Crystal & Symmetry & Case & Functional & Remark & Result \\
\hline
SrCa5S6 & C2/m & - & r2SCAN+D3(BJ) & - & calculated widest band gap in the vicinity of the Fermi level 2.778 eV; calculated electronic gap between occupied and empty levels 2.778 eV \\
Al₄ZrTi₂O₁₂ & R3̄ & - & PBEsol & - & mixing energy relative to Al₄Ti₃O₁₂ and Al₄Zr₃O₁₂ in the R3̄ structure -25.04 meV per atom \\
monoclinic lutetium oxide(100) & C2/m & 11.2 Å film & HSE06 & - & E_vac − E_VBM 6.3 eV \\
AlB3N2P2 & Cm & sheet, 1 layer & r2SCAN+D3(BJ) & doubtful & E_vac − E_VBM 5.5 eV \\
Ru₂RhNi₂Al₅(110) & P4mm & 8.4 Å film & PET-OMat-S (machine-learned potential) & - & surface formation energy 1.8 J/m2 \\
Ru₆Pt(100) & C2/m & 4.4 Å film & PET-OMAD-S (machine-learned potential) & - & surface formation energy 2.7 J/m2 \\
In₃Sn(100) & I4/mmm & 4.7 Å film & HSE06 & - & work function 4.1 eV \\
ScZr₄In(010) & Cmmm & 21.2 Å film & PET-OMat-S (machine-learned potential) & - & surface formation energy 1.6 J/m2 \\
CoNiCuSi & F4̄3m & manganese substituting for cobalt (MnCo), 1 in 8 & r2SCAN & - & near-Fermi-level density of states (DOS, window half-width ≈ 0.4 eV) 0.460 states/eV per atom; spin polarisation in the vicinity of the Fermi level -15.58 % \\
Nb2PdSi2 & P4/mbm & (100) surface, 19.1 Å film & SevenNet-l3i5 (machine-learned potential) & - & surface formation energy 1.8 J/m2 \\
H₂Pb₃O₃I₂ & P1̄ & neutral hydrogen vacancy (VH), 40-atom cell & r2SCAN & - & avg. 1NN radial relaxation around the defect (+ outward, − inward) 0.252 Å; displacement d_max of the most displaced host atom 0.376 Å \\
PdIn3 & Cmcm & - & r2SCAN & - & near-Fermi-level density of states (DOS, window half-width ≈ 0.4 eV) 0.326 states/eV per atom \\